First-principles data

formula; system; functional; remark; Zn–O distance (attacked atom to leaving atom) [Å]; internuclear distance r between the attacked zinc and the fluorine of the attacking molecule [Å]; distance d(F–H) between the molecule's F and the H being transferred [Å]; d(O_leaving–H_transferred) [Å]
amorphous InGaZnO4; reaction Zn-O + HF → Zn-F + H-O of one molecule with one Zn-O bond, at one 1.97 Å bond picked as typical, with the attacked Zn bonded to 5 O, and the leaving O to 1 Ga, 1 Zn and 1 In at angles of 99° and 126° to the bond, in the product; r²SCAN+rVV10; "a learned potential made the glass; other bonds change too; the molecule falls apart with no barrier; the attacked bond doesn't fully break"; 2.03; 2.09; 2.11; 0.98